{"compound": "tetragonal MoRu₂Al", "space_group": "P4/mmm, no. 123", "system": "(110) surface plane, 8.4 Å film", "method": "HSE06", "computed band gap [eV]": 0.00}
{"compound": "orthorhombic TlPbBr₃", "space_group": "Cmcm, no. 63", "system": "(100) surface plane, 8.7 Å film", "method": "HISS+SOC", "computed band gap [eV]": 3.32}